{"formula": "hydroxylated (101) face of α-cristobalite SiO2 with 4.9 OH nm⁻² present as single silanols", "case": "band of the symmetric C-H stretch of CH3 bonded to O (3 modes per cell) at the reacting site after the step Hf-O-H* + Ti(OMe)4 → Hf-O-Ti(OMe)3* + MeOH (earlier: HfCl4 binds at O-H and loses Cl as HCl, then H2O replaces the grafted group's Cl with OH, releasing HCl (three times)), cell area 1.6 nm²", "xc": "r²SCAN+rVV10", "remark": "the product may have lower forms", "mean bond length ⟨r⟩ of the stretching bonds [angstrom]": 1.094, "k∥ (Cartesian, interatomic, along the bond) [eV/Å²]": 29.5}